Relaxed structures from a DFT study of atomic I adsorbed on Ru/Si-terminated CsCl-type RuSi(110) precovered with 6.2 CO per nm²

They can include metastable forms and reference structures, such as a clean host or a free molecule. Learned potentials proposed many of the starting structures, and made any amorphous part.

A slab (C6IO6Ru32Si32), relaxed in rev-vdW-DF2 with the first 32 atoms held:
77
Lattice="10.1525 0 0 -3.3842 9.5719 0 0 0 22.5" pbc="T T F"
Ru 0.846 1.196 6
Si 3.384 1.196 6
Ru 5.922 1.196 6
Si 8.46 1.196 6
Si 0 3.59 6
Ru 2.538 3.59 6
Si 5.076 3.59 6
Ru 7.614 3.59 6
Ru -0.846 5.982 6
Si 1.692 5.982 6
Ru 4.23 5.982 6
Si 6.768 5.982 6
Si -1.692 8.375 6
Ru 0.846 8.375 6
Si 3.384 8.375 6
Ru 5.922 8.375 6
Si 0 0 8.072
Ru 2.538 0 8.072
Si 5.076 0 8.072
Ru 7.614 0 8.072
Ru -0.846 2.393 8.072
Si 1.692 2.393 8.072
Ru 4.23 2.393 8.072
Si 6.768 2.393 8.072
Si -1.692 4.786 8.072
Ru 0.846 4.786 8.072
Si 3.384 4.786 8.072
Ru 5.922 4.786 8.072
Ru -2.538 7.179 8.072
Si 0 7.179 8.072
Ru 2.538 7.179 8.072
Si 5.076 7.179 8.072
Si 3.373 1.209 10.148
Ru 5.898 1.211 10.132
Ru 4.253 5.969 10.13
Ru 5.984 8.341 10.139
Ru 0.779 8.414 10.139
Si 3.381 8.377 10.141
Ru 0.819 1.216 10.174
Si 8.441 1.17 10.17
Si 0.001 3.588 10.158
Ru 2.544 3.592 10.185
Si 5.077 3.59 10.16
Ru 7.61 3.587 10.183
Ru -0.817 5.961 10.168
Si 1.709 6.007 10.166
Si 6.781 5.972 10.152
Si -1.693 8.374 10.153
Ru 2.508 7.256 12.122
Ru 4.268 9.476 12.131
Si 5.061 0.026 12.205
Si 10.128 0.001 12.203
Si 6.763 2.317 12.2
Si 1.66 2.39 12.202
Si -1.649 4.786 12.203
Si 3.396 4.866 12.214
Si 0.021 7.167 12.198
Si 5.081 7.151 12.183
Ru 2.478 0.044 12.321
Ru 4.292 2.358 12.307
Ru 5.867 4.824 12.307
Ru -2.466 7.126 12.312
Ru 9.233 2.411 12.352
Ru 0.919 4.764 12.354
C 9.265 2.237 14.241
C 3.995 2.592 14.176
C 6.184 4.574 14.171
C 0.893 4.939 14.242
C 7.47 7.249 14.201
C -0.773 9.525 14.218
I 3.148 8.596 14.621
O 3.807 2.744 15.304
O 6.392 4.407 15.294
O 7.324 7.323 15.343
O 9.272 2.12 15.39
O 0.891 5.056 15.391
O -0.685 9.467 15.367

A slab (C6IO6Ru32Si32), relaxed in rev-vdW-DF2 with the first 32 atoms held:
77
Lattice="10.1525 0 0 -3.3842 9.5719 0 0 0 22.5" pbc="T T F"
Ru 0.846 1.196 6
Si 3.384 1.196 6
Ru 5.922 1.196 6
Si 8.46 1.196 6
Si 0 3.59 6
Ru 2.538 3.59 6
Si 5.076 3.59 6
Ru 7.614 3.59 6
Ru -0.846 5.982 6
Si 1.692 5.982 6
Ru 4.23 5.982 6
Si 6.768 5.982 6
Si -1.692 8.375 6
Ru 0.846 8.375 6
Si 3.384 8.375 6
Ru 5.922 8.375 6
Si 0 0 8.072
Ru 2.538 0 8.072
Si 5.076 0 8.072
Ru 7.614 0 8.072
Ru -0.846 2.393 8.072
Si 1.692 2.393 8.072
Ru 4.23 2.393 8.072
Si 6.768 2.393 8.072
Si -1.692 4.786 8.072
Ru 0.846 4.786 8.072
Si 3.384 4.786 8.072
Ru 5.922 4.786 8.072
Ru -2.538 7.179 8.072
Si 0 7.179 8.072
Ru 2.538 7.179 8.072
Si 5.076 7.179 8.072
Si 3.373 1.209 10.148
Ru 5.898 1.211 10.132
Ru 4.253 5.968 10.13
Ru 5.983 8.342 10.139
Ru 0.778 8.414 10.139
Si 3.38 8.376 10.141
Ru 0.819 1.216 10.173
Si 8.441 1.17 10.17
Si 0.001 3.588 10.158
Ru 2.545 3.591 10.185
Si 5.077 3.59 10.16
Ru 7.61 3.588 10.183
Ru -0.817 5.96 10.168
Si 1.709 6.006 10.165
Si 6.781 5.972 10.152
Si -1.693 8.374 10.154
Ru 2.507 7.255 12.122
Ru 4.269 9.475 12.131
Si 5.061 0.025 12.204
Si 10.129 0.004 12.203
Si 6.763 2.318 12.2
Si 1.66 2.388 12.203
Si -1.649 4.788 12.205
Si 3.397 4.865 12.214
Si 0.02 7.164 12.199
Si 5.079 7.15 12.181
Ru 2.477 0.044 12.321
Ru 4.293 2.357 12.308
Ru 5.867 4.825 12.307
Ru -2.465 7.127 12.312
Ru 9.232 2.412 12.353
Ru 0.919 4.761 12.354
C 9.258 2.241 14.242
C 4.002 2.582 14.178
C 6.181 4.583 14.172
C 0.903 4.932 14.243
C 7.445 7.269 14.196
C -0.762 9.511 14.217
I 3.142 8.604 14.62
O 3.818 2.725 15.308
O 6.385 4.423 15.297
O 7.278 7.357 15.335
O 9.261 2.127 15.391
O 0.908 5.045 15.392
O -0.667 9.442 15.364

A slab (C6IO6Ru32Si32), relaxed in rev-vdW-DF2 with the first 32 atoms held:
77
Lattice="10.1525 0 0 -3.3842 9.5719 0 0 0 22.5" pbc="T T F"
Ru 0.846 1.196 6
Si 3.384 1.196 6
Ru 5.922 1.196 6
Si 8.46 1.196 6
Si 0 3.59 6
Ru 2.538 3.59 6
Si 5.076 3.59 6
Ru 7.614 3.59 6
Ru -0.846 5.982 6
Si 1.692 5.982 6
Ru 4.23 5.982 6
Si 6.768 5.982 6
Si -1.692 8.375 6
Ru 0.846 8.375 6
Si 3.384 8.375 6
Ru 5.922 8.375 6
Si 0 0 8.072
Ru 2.538 0 8.072
Si 5.076 0 8.072
Ru 7.614 0 8.072
Ru -0.846 2.393 8.072
Si 1.692 2.393 8.072
Ru 4.23 2.393 8.072
Si 6.768 2.393 8.072
Si -1.692 4.786 8.072
Ru 0.846 4.786 8.072
Si 3.384 4.786 8.072
Ru 5.922 4.786 8.072
Ru -2.538 7.179 8.072
Si 0 7.179 8.072
Ru 2.538 7.179 8.072
Si 5.076 7.179 8.072
Si 3.401 1.218 10.129
Ru 5.959 1.171 10.113
Ru 2.486 3.626 10.112
Si 5.062 3.566 10.129
Ru 0.839 1.2 10.171
Si 8.447 1.172 10.179
Si -0.009 3.586 10.153
Ru 7.595 3.603 10.155
Ru -0.836 5.975 10.175
Si 1.692 5.991 10.152
Ru 4.224 5.988 10.171
Si 6.77 5.973 10.161
Ru 5.971 8.341 10.161
Si -1.683 8.377 10.161
Ru 0.827 8.389 10.155
Si 3.403 8.396 10.179
Ru 4.261 2.37 12.055
Si 1.752 2.425 12.195
Si 3.373 4.719 12.194
Si 8.43 4.754 12.196
Si 0.019 7.218 12.197
Si 5.11 7.195 12.215
Ru 4.29 9.53 12.191
Si 6.764 9.535 12.216
Si 5.079 0 12.268
Ru 2.508 0.062 12.332
Si 6.769 2.39 12.268
Ru 9.259 2.425 12.281
Ru 0.897 4.749 12.312
Ru 5.853 4.792 12.332
Ru -2.464 7.126 12.34
Ru 2.492 7.212 12.28
C 2.637 0.175 14.221
C -0.591 2.215 14.155
C 5.787 4.632 14.221
C 0.603 4.959 14.185
C 2.793 6.997 14.154
C 7.6 7.187 14.24
I 6.594 0.721 14.772
O -0.356 2.091 15.277
O 0.402 5.102 15.313
O 2.991 6.816 15.276
O 2.713 0.261 15.37
O 5.731 4.529 15.369
O 7.552 7.218 15.392

A slab (C6IO6Ru32Si32), relaxed in rev-vdW-DF2 with the first 32 atoms held:
77
Lattice="10.1525 0 0 -3.3842 9.5719 0 0 0 22.5" pbc="T T F"
Ru 0.846 1.196 6
Si 3.384 1.196 6
Ru 5.922 1.196 6
Si 8.46 1.196 6
Si 0 3.59 6
Ru 2.538 3.59 6
Si 5.076 3.59 6
Ru 7.614 3.59 6
Ru -0.846 5.982 6
Si 1.692 5.982 6
Ru 4.23 5.982 6
Si 6.768 5.982 6
Si -1.692 8.375 6
Ru 0.846 8.375 6
Si 3.384 8.375 6
Ru 5.922 8.375 6
Si 0 0 8.072
Ru 2.538 0 8.072
Si 5.076 0 8.072
Ru 7.614 0 8.072
Ru -0.846 2.393 8.072
Si 1.692 2.393 8.072
Ru 4.23 2.393 8.072
Si 6.768 2.393 8.072
Si -1.692 4.786 8.072
Ru 0.846 4.786 8.072
Si 3.384 4.786 8.072
Ru 5.922 4.786 8.072
Ru -2.538 7.179 8.072
Si 0 7.179 8.072
Ru 2.538 7.179 8.072
Si 5.076 7.179 8.072
Ru 0.843 1.199 10.145
Ru 7.689 3.537 10.126
Si 5.085 3.607 10.138
Ru 4.183 6.016 10.117
Si 6.754 5.968 10.138
Si 3.371 1.179 10.184
Ru 5.905 1.21 10.16
Si 8.47 1.187 10.157
Si 0.012 3.583 10.157
Ru 2.529 3.6 10.168
Ru -0.865 5.994 10.16
Si 1.685 5.982 10.161
Si -1.68 8.393 10.184
Ru 0.873 8.356 10.164
Si 3.382 8.382 10.16
Ru 5.909 8.38 10.168
Ru 5.967 4.755 12.056
Si 0.043 0.001 12.236
Si 5.066 0.032 12.221
Si 1.706 2.352 12.236
Si 6.767 2.415 12.2
Si 3.436 4.816 12.204
Si 8.439 4.78 12.2
Si 5.066 7.12 12.204
Si -0.033 7.178 12.221
Ru -0.798 9.538 12.213
Ru 7.555 0.043 12.305
Ru -0.776 2.343 12.302
Ru 4.194 2.463 12.308
Ru 0.785 4.827 12.305
Ru 2.593 7.14 12.318
Ru 7.536 7.19 12.308
C 9.138 2.512 14.19
C 4.498 2.597 14.187
C 1.022 4.668 14.19
C 7.511 6.859 14.187
C 2.329 7.327 14.205
C 4.399 9.445 14.19
I 2.081 0.323 14.91
O 8.976 2.627 15.325
O 4.749 2.762 15.3
O 1.182 4.568 15.328
O 7.439 6.566 15.3
O 2.161 7.446 15.338
O 4.547 9.328 15.328

A slab (C6IO6Ru32Si32), relaxed in rev-vdW-DF2 with the first 32 atoms held:
77
Lattice="10.1525 0 0 -3.3842 9.5719 0 0 0 22.5" pbc="T T F"
Ru 0.846 1.196 6
Si 3.384 1.196 6
Ru 5.922 1.196 6
Si 8.46 1.196 6
Si 0 3.59 6
Ru 2.538 3.59 6
Si 5.076 3.59 6
Ru 7.614 3.59 6
Ru -0.846 5.982 6
Si 1.692 5.982 6
Ru 4.23 5.982 6
Si 6.768 5.982 6
Si -1.692 8.375 6
Ru 0.846 8.375 6
Si 3.384 8.375 6
Ru 5.922 8.375 6
Si 0 0 8.072
Ru 2.538 0 8.072
Si 5.076 0 8.072
Ru 7.614 0 8.072
Ru -0.846 2.393 8.072
Si 1.692 2.393 8.072
Ru 4.23 2.393 8.072
Si 6.768 2.393 8.072
Si -1.692 4.786 8.072
Ru 0.846 4.786 8.072
Si 3.384 4.786 8.072
Ru 5.922 4.786 8.072
Ru -2.538 7.179 8.072
Si 0 7.179 8.072
Ru 2.538 7.179 8.072
Si 5.076 7.179 8.072
Si 5.091 3.613 10.129
Ru 7.667 3.553 10.112
Ru 4.194 6.008 10.113
Si 6.751 5.961 10.129
Ru 0.836 1.204 10.175
Si 3.383 1.206 10.16
Ru 5.928 1.191 10.171
Si 8.46 1.188 10.152
Si 0.008 3.593 10.152
Ru 2.557 3.577 10.155
Ru -0.839 5.979 10.172
Si 1.706 6.008 10.179
Si -1.702 8.373 10.16
Ru 0.797 8.41 10.161
Si 3.366 8.355 10.179
Ru 5.941 8.362 10.155
Ru 5.892 4.807 12.055
Si 1.722 2.425 12.194
Si 6.779 2.459 12.195
Si 8.402 4.754 12.196
Si 0.005 7.217 12.219
Ru 2.481 7.221 12.192
Si 6.748 9.533 12.194
Si 1.657 9.555 12.218
Ru 2.465 0.051 12.34
Ru 4.297 2.387 12.332
Ru 9.258 2.428 12.312
Ru 0.893 4.756 12.282
Si 3.384 4.789 12.265
Ru -2.511 7.117 12.332
Si 5.074 7.179 12.268
Ru 4.275 9.54 12.28
C 2.521 0.013 14.241
C 7.366 0.179 14.155
C -0.601 2.217 14.185
C 4.364 2.547 14.221
C 0.607 4.953 14.159
C 7.517 7.002 14.222
I 3.569 6.457 14.772
O 7.174 0.356 15.28
O -0.401 2.072 15.313
O 0.385 5.068 15.285
O 2.542 0 15.394
O 4.421 2.649 15.369
O 7.442 6.915 15.37

A slab (C6O6Ru32Si32), relaxed in rev-vdW-DF2 with the first 32 atoms held:
76
Lattice="10.1525 0 0 -3.3842 9.5719 0 0 0 22.5" pbc="T T F"
Ru 0.846 1.196 6
Si 3.384 1.196 6
Ru 5.922 1.196 6
Si 8.46 1.196 6
Si 0 3.59 6
Ru 2.538 3.59 6
Si 5.076 3.59 6
Ru 7.614 3.59 6
Ru -0.846 5.982 6
Si 1.692 5.982 6
Ru 4.23 5.982 6
Si 6.768 5.982 6
Si -1.692 8.375 6
Ru 0.846 8.375 6
Si 3.384 8.375 6
Ru 5.922 8.375 6
Si 0 0 8.072
Ru 2.538 0 8.072
Si 5.076 0 8.072
Ru 7.614 0 8.072
Ru -0.846 2.393 8.072
Si 1.692 2.393 8.072
Ru 4.23 2.393 8.072
Si 6.768 2.393 8.072
Si -1.692 4.786 8.072
Ru 0.846 4.786 8.072
Si 3.384 4.786 8.072
Ru 5.922 4.786 8.072
Ru -2.538 7.179 8.072
Si 0 7.179 8.072
Ru 2.538 7.179 8.072
Si 5.076 7.179 8.072
Ru 5.874 1.23 10.118
Ru 4.278 5.949 10.118
Ru 5.996 8.325 10.134
Ru 0.772 8.426 10.134
Si 3.384 8.376 10.133
Ru 0.816 1.214 10.167
Si 3.378 1.202 10.166
Si 8.435 1.166 10.159
Si 0 3.59 10.162
Ru 2.533 3.593 10.174
Si 5.076 3.589 10.159
Ru 7.62 3.586 10.175
Ru -0.816 5.965 10.167
Si 1.717 6.013 10.159
Si 6.774 5.976 10.167
Si -1.692 8.375 10.157
Ru 2.531 7.235 12.074
Ru 4.238 9.516 12.074
Si 6.754 2.307 12.197
Si 1.654 2.393 12.195
Si -1.654 4.786 12.196
Si 3.398 4.872 12.197
Si 0.045 7.194 12.2
Si 6.723 9.558 12.2
Ru 2.474 0.047 12.316
Ru 4.268 2.368 12.303
Ru 9.245 2.407 12.348
Ru 0.908 4.773 12.348
Ru 5.883 4.81 12.303
Ru -2.475 7.131 12.316
Si 5.028 7.18 12.317
Si 1.74 9.571 12.317
C 9.248 2.244 14.237
C 3.988 2.595 14.177
C 6.162 4.584 14.177
C 0.905 4.937 14.237
C 7.554 7.2 14.216
C -0.786 9.55 14.215
O 3.8 2.753 15.304
O 6.349 4.426 15.305
O 9.244 2.141 15.387
O 0.909 5.041 15.386
O 7.468 7.242 15.365
O -0.7 9.509 15.365
